Calculations on the gas-phase dissociative ionization e⁻ + Ti(SMe)4 → Ti(SMe)3 + SMe⁺ (rearranged) + 2 e⁻ with B2GP-PLYP-D3(BJ)//ωB97X-D3(BJ) (remark: not checked against measurements) yield a thermochemical reaction threshold ΔE(0 K) of 11.30 eV.